crystal, space group, case, theory, closest C-B contact [Å], d(C–V_B) with the vacancy at the nearest ideal B site [Å], off-centre distance of C from the nearest Zr vacancy site [Å]
ZrB2, No. 191, "V_Zr–C complex, C next to 3 B, host B displaced off the lattice sites", r²SCAN, 1.72, 0.01, 2.5